Simulation summary

DFT-PBEsol gives YScAl4 (space group F-43m) a ρ(300 K) of 26.1 μΩ·cm. DFT-r2SCAN gives HfZrMo2 (space group #225) (with the lattice vectors of HfTaMo2) (remark: doubtful) a ρ(300 K) of 33.2 μΩ·cm. DFT-PBEsol gives Mg3Au2Ag (space group P4/mmm) (on the lattice of Mg3Ir2Ag) a ρ(300 K) of 3.8 μΩ·cm. DFT-r2SCAN gives Ta5Cu (space group #65) a ρ(300 K) of 44.8 μΩ·cm. DFT-r2SCAN predicts that W2MoSi (space group #131) (with the lattice vectors of V2MoSi) has a ρ(300 K) of 9.5 μΩ·cm. DFT-PBEsol gives CaZnSi (space group I41md) a ρ(300 K) of 44.0 μΩ·cm. DFT-r2SCAN predicts that Hf3ZrC2N2 (space group #187) has a ρ(300 K) of 33.5 μΩ·cm. DFT-PBEsol predicts that TiPt2Ni (space group #119) has a ρ(300 K) of 23.4 μΩ·cm. DFT-PBEsol predicts that Zr2Se (space group P63/mmc) (remark: doubtful) has a ρ(300 K) of 94.6 μΩ·cm. DFT-PBEsol gives Rh3Sn (space group #194) a ρ(300 K) of 29.5 μΩ·cm. DFT-r2SCAN predicts that beta′-TiCu4 has a ρ(300 K) of 19.5 μΩ·cm. DFT-PBEsol gives RhP (space group #62) a ρ(300 K) of 64.5 μΩ·cm. DFT-PBEsol gives TiNiAl4 (space group #38) a ρ(300 K) of 25.0 μΩ·cm. DFT-PBEsol gives Zr2NbIr (space group #40) a ρ(300 K) of 57.4 μΩ·cm. DFT-PBEsol gives Ta3MoW4 (space group #123) a ρ(300 K) of 4.2 μΩ·cm. DFT-r2SCAN gives LaAgZn2 (space group #160) a ρ(300 K) of 69.3 μΩ·cm.